{"compound": "monoclinic HfO2(010) between TiN(001) electrodes with 3.7 more O per nm²", "system": "O atom (bonded to 1 Nb at 1.94 Å and 2 Hf at 2.05 to 2.24 Å; bonded to the added Nb; 4.3 Å into the monoclinic HfO2(010) from the electrode's outer plane) at Nb on Hf's site (2.9 Å into the monoclinic HfO2(010) from the electrode's outer plane) in a stack", "method": "r2SCAN ΔSCF", "remark": "atoms' shifts narrowly missed their lab check; one small model of the interface", "O 1s core-level shift relative to the same atom in the defect-free structure [eV]": -0.01}
{"compound": "the reaction Mo(NH2)I* → Mo(HI)(NH)* on Mo/N-terminated β-Mo2N(001)", "method": "rev-vdW-DF2", "remark": "a lower path, on which other bonds change too, may exist; the barrier may be too low, as DFT didn't follow the whole path", "transition-state N–H bond length for the bond being broken [Å]": 2.15, "I···H distance in the TS geometry (bond making) [Å]": 1.68, "TS imaginary mode frequency with a frozen slab (absolute value) [cm⁻¹]": 433, "q_ads(TS), net Bader charge [e]": -0.23, "zero-point energy correction to the forward activation energy [eV]": -0.19}
{"compound": "AlNi", "space_group": "Pm-3m, cubic", "system": "uniaxial tension along [100] superimposed on a constant hydrostatic pressure of 8 GPa, other stress components relaxed, stress and strain relative to the hydrostatic state", "method": "r²SCAN", "remark": "past the first instability in r2SCAN", "lateral strain in the [010] direction at 40% elongation [%]": -10.9, "lateral strain in the [010] direction at 42.5% elongation [%]": -11.2, "lateral strain in the [010] direction at 45% elongation [%]": -11.3, "lateral strain in the [010] direction at 47.5% elongation [%]": -11.5, "lateral strain in the [010] direction at 50% elongation [%]": -11.7, "lateral strain in the [010] direction at 52.5% elongation [%]": -11.8}
{"compound": "a-HfO₂ with a surface OH coverage of 6.7 per nm²", "system": "reaction [C2H5O]* + HfCl4 → Cl* + [C2H5O]HfCl3 at a full inhibitor layer of ethanol (bound by EtOH + OH* → C2H5O* + H2O; 5.9 per nm²), less one molecule per cell,, 1.19 nm² of surface per supercell", "method": "rev-vdW-DF2//r2SCAN+rVV10", "remark": "not checked against measurements; in the adsorbed product the ligand only bridges to the surface; one patch of a glass that a learned potential made", "ΔE_rxn (separated reactants → adsorbed products) [eV]": -1.20}